Simulation summary

- R-3c LaCuO3(01-12) on P-62m Pd2Ge(10-10): r2SCAN+rVV10 work of separation 2.53 J/m², shortest distance across 1.79 Å, contact potential 1.61 eV
- hexagonal GaN(0001)A/cubic BP(111)B interface: r2SCAN+rVV10 work of separation 4.55 J/m², shortest distance across 1.69 Å, interface dipole -1.67 eV
- cubic NiAl(110)/trigonal GeO2(10-11) interface: r2SCAN+rVV10 (remark: this method failed a lab check: work of separation) work of separation 1.61 J/m²
- stannite Cu2CdGeTe4(110)/cuprite Cu2O(110) interface: r2SCAN+rVV10 work of separation 0.82 J/m², interface dipole 0.53 eV
- rhombohedral InSe(0001)/α-BaCu2S2(101) interface: r2SCAN+rVV10 work of separation 0.35 J/m², shortest distance across 2.41 Å, interface dipole -0.08 eV
- cubic KCl(100)/SiO2(001) [I-42d] interface: r2SCAN+rVV10 work of separation 0.13 J/m², shortest distance across 2.75 Å, interface dipole -0.03 eV
- trigonal AlPO4(0001)/hexagonal Sc2O2S(0001) interface: r2SCAN+rVV10 work of separation 1.14 J/m², interface dipole 0.99 eV
- cubic Sc4C3(110)/monoclinic Cu2GeS3(010) interface: r2SCAN+rVV10 work of separation 2.21 J/m², interface dipole -1.97 eV
- orthorhombic CaNb2O4(100)/tetragonal BaTiO3(100) interface: r2SCAN+rVV10 work of separation 1.30 J/m², interface dipole -0.65 eV
- tetragonal ZrO2(001)/cubic Cu3TaS4(100) interface: r2SCAN+rVV10 work of separation 0.29 J/m², interface dipole -1.42 eV
- R-3 CaPtF6(01-12) on P3121 GaPO4(10-10): r2SCAN+rVV10 work of separation 0.40 J/m², interface dipole 1.00 eV
- hexagonal LaZn5(10-10)/monoclinic Co2Al9(101) interface: r2SCAN+rVV10 work of separation 2.50 J/m², contact potential -0.40 eV
- cubic LaRu2(100)/monoclinic Ni3Sn4(100) interface: r2SCAN+rVV10 work of separation 2.93 J/m², contact potential -0.72 eV
- I41md TaAs(001) on Cmcm Zr3AlN(010): r2SCAN+rVV10 (remark: the work of separation and contact potential missed their lab checks) work of separation 3.14 J/m²
- Mo(110) on LiTaO3(11−20) (lithium niobate structure): r2SCAN+rVV10 (remark: this method failed a lab check: a work of adhesion's change between two substrates) work of separation 1.99 J/m², work of adhesion (at most twice the metal's surface energy) 1.99 J/m², contact angle 114 degrees
- SiO2(101) [I-42d]/zircon-type ZrSiO4(110) interface: r2SCAN+rVV10 work of separation 1.32 J/m², interface dipole 0.19 eV
- P21212 Pd7Se4(110) on I4/mmm TiH2(101): r2SCAN+rVV10 (remark: the work of separation and contact potential missed their lab checks) work of separation 1.98 J/m², contact potential 1.16 eV
- Sn(100) bonded to Si3N4(10−10) (α-silicon nitride structure): r2SCAN+rVV10 (remark: this method failed its lab check) work of separation 1.36 J/m²
- tetragonal Pd4Se(100)/tetragonal AlGaAs2(100) [zincblende (110)] interface: r2SCAN+rVV10 (remark: this method failed a lab check: work of separation) work of separation 2.25 J/m²
- cubic MgAl2O4(100)/tetragonal HfO2(001) interface: r2SCAN+rVV10 work of separation 2.27 J/m², interface dipole -1.04 eV
- P4/mmm FePd(001) on Fm-3m Co2FeSi(100): r2SCAN+rVV10 work of separation 6.47 J/m², contact potential 0.07 eV
- monoclinic CoGe(001)/tetragonal AlInP2(001) [zincblende (100)] interface: r2SCAN+rVV10 (remark: this method failed a lab check: work of separation) work of separation 2.32 J/m²
- monoclinic ZnSiO3(100)/InSe(0001) [P6_3/mmc] interface: r2SCAN+rVV10 work of separation 0.38 J/m²
- cubic ScN(100)/monoclinic Ga2S3(010) interface: r2SCAN+rVV10 work of separation 0.93 J/m², interface dipole -1.32 eV
- orthorhombic Mo2C(010)/rhombohedral Ga2O3(10-11) interface: r2SCAN+rVV10 (remark: this method failed a lab check: work of separation) work of separation 2.69 J/m²
- I4/mmm MoSi2(001) on P3221 SiO2(01-11): r2SCAN+rVV10 (remark: this method failed a lab check: work of separation) work of separation 1.31 J/m²
- cubic BaS(100)/SiO2(001) [P4_12_12] interface: r2SCAN+rVV10 work of separation 0.54 J/m², interface dipole -1.39 eV
- I4/mmm In(110) on C2/c CaAl4O7(11-1): r2SCAN+rVV10 (remark: this method failed a lab check: work of separation) work of separation 0.75 J/m²
- P63/mmc CuS(0001) on C2221 Y3TaO7(110): r2SCAN+rVV10 (remark: this method failed a lab check: work of separation) work of separation 1.03 J/m²
- Os(0001) on LaScO3(010) (orthorhombic perovskite structure): r2SCAN+rVV10 (remark: this method failed a lab check: a work of adhesion's change between two substrates) work of separation 1.21 J/m², work of adhesion (at most twice the metal's surface energy) 1.21 J/m², contact angle 132 degrees
- I-43d Bi4Ge3O12(110) on Ama2 Sr2GeSe4(100): r2SCAN+rVV10 work of separation 0.77 J/m²
- cubic Cu3TaSe4(100)/tetragonal Pb2ZrTiO6(110) [perovskite (100)] interface: r2SCAN+rVV10 work of separation 0.68 J/m², interface dipole 0.26 eV